DFT results

We ran r²SCAN+rVV10 on O_F (next to 1 Au) in CuAuF5 (C2/c) (substituted fraction x = 1/20) and found that its calculated largest gap near E_F is 0.650 eV and its calculated energy gap between occupied and unoccupied states is 0.650 eV.

When Ge6S3SeTe2 (Pm) is calculated with r²SCAN, the calculated largest gap near E_F is 0.622 eV and the calculated energy gap between occupied and unoccupied states is 0.622 eV.

When BaPbSn2O6 (Pmm2) is calculated with DFT-LDA, the calculated largest gap near E_F is 1.004 eV and the calculated energy gap between occupied and unoccupied states is 1.004 eV.

We ran HSE on Ta substituting for Ti in SrTiO3 (Imma) (1 in 6) and found that its calculated largest gap near E_F is 3.540 eV and its calculated energy gap between occupied and unoccupied states is 0.000 eV. As measured, undoped SrTiO3 (perovskite) has a band gap of 3.2 eV (indirect, approximate).

When O_N (1-fold site) in lithium azide (R-3m) (substituted fraction x = 1/24) is calculated with GGA-PBEsol (remark: doubtful: the cell's symmetry or starting geometry may have kept it from a lower structure), the calculated largest gap near E_F is 2.994 eV and the calculated energy gap between occupied and unoccupied states is 0.000 eV.

We ran DD-r²SCANH on neutral Vac_Sb in CsRbAgSb (P21/m) (32-atom supercell) and found that its calculated largest gap near E_F is 0.877 eV and its max. atomic spin moment m_s is 0.031 Bohr magnetons.

We ran HSE on Cl_O (next to 1 Ga and 1 Si) in langasite-type Ca3Ga3Si2TaO14 (substituted fraction x = 1/28) and found that its calculated largest gap near E_F is 5.339 eV and its calculated energy gap between occupied and unoccupied states is 0.000 eV.

When P substituting for As (6-fold site) in BaAs2O6 (C2/c) (1 in 8) is calculated with r²SCAN, the calculated largest gap near E_F is 3.971 eV and the calculated energy gap between occupied and unoccupied states is 3.971 eV.

When InAl7P2As6 (R3m) is calculated with r²SCAN+D3(BJ)-ATM, the calculated largest gap near E_F is 1.710 eV and the calculated energy gap between occupied and unoccupied states is 1.710 eV.

We ran HSE on La3Y6In9BiTe17 (P1) and found that its calculated largest gap near E_F is 0.270 eV and its calculated energy gap between occupied and unoccupied states is 0.000 eV.

We ran GGA-PBEsol on neutral O_i in Rb4IrO4 (I4/m) (36-atom supercell) (remark: not the ground state; doubtful) and found that its calculated largest gap near E_F is 0.416 eV.

We ran DSH on Zn2SnSiN4 (Pmn21) and found that its calculated largest gap near E_F is 2.991 eV and its calculated energy gap between occupied and unoccupied states is 2.991 eV.

We ran HISS on Sb_Zr in lanthanum zirconate (Fd-3m) (substituted fraction x = 1/8) and found that its calculated largest gap near E_F is 4.122 eV, its calculated energy gap between occupied and unoccupied states is 1.313 eV, its total spin magnetic moment of the cell is 1 Bohr magnetons and its max. atomic spin moment m_s is 0.236 Bohr magnetons.

We ran B3LYP on strontium hydride fluoride (P4/nmm) and found that its calculated largest gap near E_F is 4.525 eV and its calculated energy gap between occupied and unoccupied states is 4.525 eV.

We ran HSE on neutral Vac_Te in CuHg2GaTe4 (I-4) (32-atom supercell) and found that its calculated largest gap near E_F is 0.877 eV and its calculated energy gap between occupied and unoccupied states is 0.877 eV.

We ran HSE on Mg6Cd9BiSe14 (Cm) (remark: doubtful: a hybrid seldom loses a moment, so this one has probably kept a false state from its start) and found that its calculated largest gap near E_F is 1.043 eV, its calculated energy gap between occupied and unoccupied states is 0.000 eV and its max. atomic spin moment m_s is 0.000 Bohr magnetons.